DFT results

unsupported 6-cation-layer Hf0.5Zr0.5O2 (110) slab cleaved from the tetragonal P42/nmc phase, 1 O replaced (2 Cl for each) per 26 Å² surface cell per side, layer-by-layer Hf/Zr ordering, indices of the 3.6 × 3.6 × 5.2 Å bulk cell by r²SCAN+rVV10 (remark: not checked against measurements) => energy of the uncleaved crystal above the bulk monoclinic phase (space group P21/c) 94.9 meV per cation
a free-standing (001) film of 8 cation layers cut from polar orthorhombic (Pca21) HfO2, polar axis c, bare, faces named by its polarization as cut by r²SCAN on r²SCAN+rVV10 geometries (remark: not checked against measurements) => energy of the uncleaved crystal above the bulk monoclinic phase (space group P21/c) 61.7 meV per cation
freestanding ZrO2 membrane with (100) faces and 5 cation layers, derived from the antipolar orthorhombic Pbca polymorph, bare slab, Miller indices for a 10.1 × 5.3 × 5.1 Å cell by LDA on r²SCAN+rVV10 geometries (remark: not checked against measurements) => energy of the uncleaved crystal above the bulk monoclinic phase (space group P21/c) 26.4 meV per cation